Computed values

compound  symmetry  case  theory  remark  result
Ga2CS  P3m1  -  DFT-LDA  -  volume 15.6 Å³/atom
Cs2SnF6  Fm-3m  -  DFT (PBEsol)  -  polycrystalline Poisson's ratio ν (Hill average) 0.326; longitudinal acoustic velocity (polycrystalline average) 2.609 km s⁻¹; vt (polycrystal) 1.325 km s⁻¹; Debye temperature derived from elastic moduli 162.5 K
ordered Hf0.5Zr0.5NiSn  R3m  +2% strain along the [0001] axis, no transverse cell relaxation  GW (G0W0@PBE)  -  calculated Eg 0.82 eV
ordered Ta0.25Nb0.75N  Imm2  (001)-plane biaxial strain: -1.2%  MACE-MPA-0 (machine-learned potential)  -  volume 10.7 Å³/atom
Zn2PBr  P-6m2  -  DFT (PBEsol)  without LO-TO splitting  highest-frequency Γ mode without LO–TO splitting 193 1/cm
cubic spinel Ge3N4  -  -  hybrid DFT (HSE06)  -  calculated Eg 3.18 eV
4H-ZnS  -  (0001)-plane biaxial strain: -2.25%  PET-OMat-S (machine-learned potential)  -  softest optical mode frequency at q = 0 (negative if unstable) 56.20 1/cm
Mn3Tl2Te6O18  P-1  -  PBE+U  -  volume 16.5 Å³/atom